PBEsol with a finer k-mesh on r2SCAN+rVV10 geometries run on orthorhombic (Pca2_1) Hf₀.₅Zr₀.₅O₂(001) ferroelectric capacitor with Cr(110) electrodes at zero bias, 8 cation planes thick, ordered alloy, bcc Cr strained to fit the film, abrupt single-domain model, polarization counted from cubic fluorite, polarized from bottom to top, with one O moved from the film's outermost layer into the electrode at the bottom interface, one per 79 Å², neutral cell (remark: the same calculation in r2SCAN+rVV10 missed its lab check; the electrode is strained by up to 5.4%) finished: energy to move that O into the electrode = 2.79 eV
r2SCAN meta-GGA run on amorphous InGaZnO4, In atom (neighbours O at 2.07, 2.16, 2.18, 2.19, 2.33 and 2.36 Å; nearest metal Ga at 3.15 Å; 3.94 Å from the defect) at an O vacancy with one H 2.5 Å away (charge 0; as H on metal; the missing O was bonded to 2 In and 2 Zn; the metals nearest to the vacant site are In at 2.3 Å, Zn at 2.4 Å, Zn at 2.4 Å, In at 2.8 Å and Zn at 2.9 Å) (remark: not checked against measurements; a learned potential made the glass; it may ionize in a larger cell; this method's Ga and In couplings were 30 to 70% too small in two measured radicals; the isotropic part lacks core polarization; this form is never the stable one in HSE06) finished: isotropic ¹¹⁵In hyperfine coupling = 220 MHz, principal ¹¹⁵In hyperfine value (smallest in size) = 218 MHz, principal ¹¹⁵In hyperfine value (middle in size) = 219 MHz, principal ¹¹⁵In hyperfine value (largest in size) = 222 MHz
DD-PBE0 on HSE06 geometries run on HfZrO₄ [Pc, monoclinic], Ga_Hf–Y_Hf, polar orthorhombic phase, Hf and Zr in alternate (001) planes, charge -1, spin 1/2, about C1 symmetry, nucleus: Y with 7 O at 2.15 to 2.52 Å, part of the defect, 2.52 Å from the atom with the most spin (remark: a lower, rearranged state exists; the isotropic part lacks core polarization) finished: isotropic ⁸⁹Y hyperfine coupling a = -0.38 MHz, axial ⁸⁹Y hyperfine coupling b (A∥ = a + 2b) = -1.18 MHz
LAK on r2SCAN geometries run on gallium zinc oxide (amorphous, 5 Ga per 1 Zn), Ga atom (bonded to 4 O at 1.82 to 1.86 Å) (the highest in coupling of 3 such), defect-free quenched configuration #3 (remark: such values missed their lab check; a learned potential made the glass) finished: quadrupole coupling C_Q of ⁷¹Ga = 15.3 MHz
rev-vdW-DF2 run on 3-atom niobium cluster adsorbed on the α-cristobalite SiO₂(101) surface bearing 2.4 trimethylsiloxy and 2.4 OH groups per nm², lowest-energy structure found, unreacted with the surface (remark: the same calculation in r2SCAN+rVV10 missed its lab check; may include a change of the surface itself; an atom lies within the surface; rests on an intact structure that is metastable against reacting with the surface) finished: energy per atom relative to the bulk metal = 3.60 eV
harmonic transition-state theory on RPBE//rev-vdW-DF2 run on splitting of surface-bound BH₃ into surface-bound BH₂ and H on the molybdenum (110) surface already carrying 2.3 cyclopentadienyl ligands per square nanometer, simulation cell of 1.75 nm² in the surface plane (remark: the barrier may be too high, as the path starts above the reactants' lowest state) finished: log10 of the forward rate constant in s⁻¹ (200 °C) = 8.7, log10 of the forward rate constant in s⁻¹ (300 °C) = 9.6, log10 of the forward rate constant in s⁻¹ (400 °C) = 10.2, log10 of the backward rate constant in s⁻¹ (300 °C, per site at unit coverages) = 7.9
r2SCAN meta-GGA run on interstitial Sn impurity in hydrogenated silicon carbonitride dielectric (amorphous SiCN:H, [H] = 21 at.%), charge state q = 0, lowest-energy site per supercell, averaged over supercells (remark: this method missed its lab check; the glass is a bond-switching model; the guest binds to a flaw of the glass in some cells) finished: distance from Sn to its nearest atom = 2.09 Å
HSE06 on r2SCAN geometries run on amorphous In-Ga-Zn oxide (In:Ga:Zn = 3:2:1), O atom (bonded to 2 In, 1 Ga and 1 Zn; 3.55 Å from the defect) at interstitial H (charge -1; as H on metal; nearest metals Ga at 1.7 Å, In at 2.1 Å, In at 2.1 Å, In at 2.9 Å and Ga at 3.2 Å) (remark: such values missed their lab check; a learned potential made the glass; usually not the lowest form at this charge) finished: quadrupole coupling C_Q of ¹⁷O = 2.98 MHz
PBEsol + harmonic transition-state theory on rescaled r2SCAN geometries and vibrations run on TiAlN2 [I41/amd], Ar migration by the interstitial mechanism, at rest Ar takes a site of N and pushes that atom out, in the fastest direction, within the (001) plane, under 1 bar of Ar, as if the solution stayed dilute and no compound formed (remark: not checked against measurements; the small cell strains the interstitial, raising its energy; the small cell strains the saddle, raising its energy) finished: log10 of the permeability in atoms/(m s) (100 °C) = -200.5, log10 of the permeability in atoms/(m s) (400 °C) = -104.3, log10 of the permeability in atoms/(m s) (800 °C) = -59.7
PBEsol on r2SCAN geometries run on Pt [Fm3̄m, cubic], V on Pt's site at the top of the slip by 1/6[11-2] on (111) (remark: not checked against measurements; the reference site may not be converged; this method finds another magnetic state) finished: segregation energy (on the site nearest the fault plane, negative if bound) = 0.022 eV, segregation energy (on the lowest site near the fault, negative if bound) = -0.042 eV
ωB97M-V/SMD//B3LYP-D4 run on H₃PO₄ attack on a Ge(OH)₃-OGe(OH)₃ cluster representing GeO₂ with Ge–O bond rupture in aqueous medium, 2 additional explicit water molecules, 1 M etchant, associative mechanism (remark: this method missed its lab check; the change with temperature is unreliable) finished: Gibbs energy barrier at 80 °C (largest rise from the reactants or any minimum reached first) = 47.9 kJ/mol, log10 of the Eyring rate per bond in s⁻¹ (80 °C, 1 mol/L of etchant) = 5.8, Gibbs energy barrier at 160 °C (largest rise from the reactants or any minimum reached first) = 66.8 kJ/mol, log10 of the Eyring rate per bond in s⁻¹ (160 °C, 1 mol/L of etchant) = 4.9
r2SCAN ΔSCF on r2SCAN+rVV10 geometries run on hydroxylated anatase TiO2(001), with 4.7 terminal OH per nm², O atom (in C11H19O2Ti; bonded to C and Ti) of the adsorbed product of the step O-Ti(C5Me5)(OMe)2* + H2O → O-Ti(C5Me5)(OH)(OMe)* + MeOH (earlier: Ti(C5Me5)(OMe)3 binds at O-H and loses OMe as MeOH), coverage 0.78 per nm² (remark: not checked against measurements; the real surface's full reconstruction is left out; the product may have lower forms) finished: core-level O 1s binding-energy shift (relative to O bonded to C and Ti in gaseous Ti(C5Me5)(OMe)3) = 0.71 eV, initial-state part of the O 1s shift (relative to O bonded to C and Ti in gaseous Ti(C5Me5)(OMe)3) = 1.89 eV, final-state (screening) part of the O 1s shift (relative to O bonded to C and Ti in gaseous Ti(C5Me5)(OMe)3) = -1.18 eV
HSE06 hybrid DFT run on hexagonal La2O3 [P-3m1], vacancy of O next to interstitial H, charge -3, spin 1, on the O site with 4 La at a mean 2.39 Å, about C3v symmetry, nucleus: H with 4 La at 2.28 to 2.38 Å, part of the defect, 2.28 Å from the atom with the most spin (remark: not fully relaxed) finished: principal ¹H hyperfine value (smallest in size) = -2.23 MHz, principal ¹H hyperfine value (middle in size) = -2.23 MHz, principal ¹H hyperfine value (largest in size) = -3.74 MHz
PBEsol ΔSCF on r2SCAN+rVV10 geometries run on bare monoclinic ZrO2(-111), S atom (bonded to H and C, and to Zr of the surface; donating an H bond to O) of intact adsorbed BuSH, coverage 0.75 per nm² (remark: its lab check passed, but had no case like this; at best metastable, as a reacted form is lower) finished: core-level S 2p3/2 binding energy (from the vacuum level of the adsorbate-free surface, calibrated to one measured line) = 168.32 eV
DFT (PBEsol) run on NH₂/NH-terminated amorphous Si₃N₄ (4.3 NH₂/nm², 4.3 NH/nm²), band of the Si-N stretch of NH2 bonded to Si (mixed with the motion of the slab's own bonds; 4 modes per cell) at the reacting site before the step N-H* + HfCl4 → N-HfCl3* + HCl, lateral cell size 1.2 nm² (remark: not checked against measurements; one small patch, and a learned potential made the glass; rough, from few k-points) finished: infrared intensity (per cell, summed over both in-plane directions) = 410 km/mol
transition-state theory on RPBE//r2SCAN+rVV10 run on 2×1-reconstructed Si(001) surface with its top layer of Ge, otherwise clean, reaction SnH2* → SnH* + H* (decomposition of an adsorbed fragment; the group's H moves to a surface Ge atom that is two bonds from its site) bridging the two atoms of one dimer (Ge and Ge), periodic cell with a 2.36 nm² cross section (remark: r2SCAN+rVV10 missed its lab check on barriers) finished: log10 of the rate constant of crossing the barrier in s⁻¹ (400 °C) = 9.3, log10 of the rate constant of crossing the barrier in s⁻¹ (600 °C) = 10.1, log10 of the rate constant of crossing the barrier in s⁻¹ (800 °C) = 10.5, log10 of the rate constant of crossing the barrier in s⁻¹ (1000 °C) = 10.8
r2SCAN meta-GGA run on excess chlorine atom in a-W₂C, one cell, ground-state site, nearest neighbors W at 2.38, 2.44, 2.47, 2.82, 3.04 and 3.04 Å, without ZPE correction (remark: not checked against measurements; a most stable site has a host atom moved to another place, and a lower one may have been missed; a learned potential made the glass) finished: solution energy at the most stable site (per atom, from Cl2 gas) = 1.72 eV
r2SCAN-D4/SMD//B3LYP-D4 run on wet-etch step in which aqueous H₂O₂ breaks the V-O bond of the V₂O₅ cluster model VO(OH)₂-OVO(OH)₂ while keeping its own O-O bond, microsolvated by 3 extra waters, 1 mol/L etchant, metal binds the entering ligand first (remark: this method missed its lab check; the change with temperature is unreliable; the metal has fewer neighbors than in many solids, so may react far more easily than its film; the metal may hold too few waters; ωB97M-V's barriers on metals are below measured ones; forms with a further bridge, which can be much lower, were left out) finished: log10 of the Eyring rate per bond in s⁻¹ (80 °C, 1 mol/L of etchant) = 5.7
RPBE on rescaled r2SCAN geometries run on Ir [Fm-3m], cleavage through a sheet of Te on Ir sites in the (111) plane, 3.91 Te per nm² or 1 per 4 primitive cells of the plane, neutral cell, cut between atomic planes 2.22 Å apart (remark: not checked against measurements) finished: relaxed work of separation (both faces together) = 2.32 J/m²
r2SCAN meta-GGA run on gallium zinc oxide (amorphous, 1 Ga per 2 Zn), Ga atom (bonded to 4 O; 3.85 Å from the defect) at an O vacancy holding one H (charge -1; as H on metal; the missing O was bonded to 1 Ga and 2 Zn; nearest metals Zn at 1.4 Å, Ga at 1.6 Å, Zn at 2.3 Å, Zn at 3.2 Å and Zn at 3.3 Å) (remark: not checked against measurements; a learned potential made the glass; metals trap two of the electrons, and in HSE06 such forms are almost never as stable as charge +1; without the cell's charged background, about 0.2 eV higher per unit of positive charge; with the core hole its sign may differ) finished: initial-state Ga 1s binding-energy shift (relative to its element's mean in the defect-free film) = -0.51 eV, initial-state Ga 1s binding-energy shift (relative to the same atom without the defect) = 0.04 eV
r2SCAN on HSE06 geometries run on monoclinic HfO2 [P21/c], Os on Hf's site, charge 0, spin 1, about C1 symmetry, nucleus: O with 1 Os at 2.09 Å and 3 Hf at 2.16 to 2.29 Å, 2.09 Å from the atom with the most spin (remark: in a test radical the isotropic part was over 25% off the all-electron value) finished: isotropic ¹⁷O hyperfine coupling a = -9.27 MHz, axial ¹⁷O hyperfine coupling b (A∥ = a + 2b) = 2.82 MHz
r2SCAN on HSE06 geometries run on diamond-cubic Ge [Fd3̄m, cubic], Coᵢ, at the measured lattice, charge +1, spin 1, about Td symmetry, nucleus: Ge with 4 Ge at 2.45 to 2.49 Å and 1 Co at 2.53 Å, 2.53 Å from the atom with the most spin, mean of 4 alike finished: net spin on the atom (in its Voronoi cell) = 0.026 electrons
r2SCAN meta-GGA run on bulk Si (Fd-3m) containing Be_Si defects at a site fraction of 0.781% (3.9×10²⁰ cm⁻³), non-SOC calculation, ordered array of neutral impurities, host at its undoped r2SCAN lattice constants (remark: the same calculation in HSE06 missed its lab check) finished: calculated change in the band gap on doping (between the host-like band edges) = -0.095 eV
optB88-vdW//rev-vdW-DF2 run on dissociation of adsorbed Si₃H₈ into adsorbed SiH₃SiH₂ and SiH₃ on the Si-terminated (112) surface of tetragonal MoSi₂ carrying 4.0 N(CH₃)₂ per nm², simulation cell of 1.24 nm² in the surface plane (remark: the same calculation in rev-vdW-DF2 missed its lab check on clean surfaces' barriers; an adsorbed state may be short-lived; only an estimate, as no saddle converged) finished: reverse activation barrier from the separately adsorbed products = 2.02 eV